When a sheet of GeTiO3 (R-3) (2 layers) is calculated with r2SCAN+rVV10 (remark: doubtful: the cells may differ in a second way, such as a distortion that only some of them made, so their differences needn't come from the stated change), the CBM depth below vacuum is 4.18 eV.
When a (110)-oriented Al surface (Fm-3m, No. 225) (9.9 Å thick) is calculated with PBE, the D(E) averaged from about 0.2 eV below to about 0.2 eV above E_F is 0.513 states/eV per atom.
In experiments on GaP (F-43m), the ionisation energy is 6 eV (approximate). We ran PBE on a (10-10)-oriented wurtzite GaP surface (P6_3mc, No. 186) (9.9 Å thick) and found that its VBM depth below vacuum is 5.31 eV.
We ran r²SCAN on a (11-20)-oriented SrBi2O6 surface (P-31m, No. 162) (8.4 Å thick) and found that its VBM depth below vacuum is 7.22 eV.
As measured, Si (Fd-3m) has a surface energy of 1.81 J/m² (single crystal, (110) face, double cantilever beam). When the (110) surface of beta-tin Si (I41/amd) (10.2 Å film) is calculated with SCC-DFTB (tight binding), the surface energy is 1.10 J m-2.
We ran rev-vdW-DF2+U on substitutional Fe on the Zn site (site 1 of 2) in MgZn4O5 (Imm2, No. 44) (25% Fe-doped) and found that its total spin moment per cell is 4 μ_B and its largest atomic spin magnetic moment is 3.734 μ_B.
We ran PBEsol on substitutional N on the O site in quartz-type GeO2 (5.56% N-doped) (remark: doubtful) and found that its largest atomic spin magnetic moment is 0.308 μ_B.
We ran PBE on a (100) film of VO2 (about 9 Å thick, with S for the outermost O) and found that its magnetic moment per atom is 0.33 Bohr magnetons per atom.